Computed values

[r2SCAN meta-GGA] CoSi₂ (cobalt disilicide) (Fm3̄m), interstitial B diffusion, at rest B takes a site of Co and pushes that atom out, at the highest saddle for diffusion in three dimensions, B next to 2 Co and 3 Si, host Si displaced off the lattice sites: Bader charge on B = -1.06 e, volume of the B atom's Bader basin = 11.0 Å³
[r2SCAN meta-GGA] NbC (niobium monocarbide) (Fm3̄m), B at an interstitial site (Bᵢ), most stable site, B next to 3 C and 1 Nb: Bader charge on B = 1.06 e, volume of the B atom's Bader basin = 3.7 Å³
[r2SCAN meta-GGA] BN (boron nitride) (F4̄3m), defect pair of a Mg atom occupying a B lattice site and H at an interstitial site (Mg_B–Hᵢ), charge -2: Bader partial charge q on one boron atom lying 1.6 Å from the defect center = 2.12 e, mean QTAIM charge q(N) of 3 atoms 1.8 Å from the centre of the defect = -2.24 e, mean QTAIM charge q(B) of 2 atoms 2.0 Å from the centre of the defect = 2.20 e, mean QTAIM charge q(N) of 3 atoms 2.4 Å from the centre of the defect = -2.20 e, Bader partial charge q on one nitrogen atom lying 2.6 Å from the defect center = -2.24 e, Bader partial charge q on one boron atom lying 2.7 Å from the defect center = 2.20 e
[r2SCAN meta-GGA] AuAl₂ (purple plague) (Fm3̄m), B at an interstitial site (Bᵢ), most stable site, B takes a site of Au and pushes that atom out, B next to 8 Al, host Au displaced off the lattice sites: Bader charge on B = -2.89 e, volume of the B atom's Bader basin = 24.9 Å³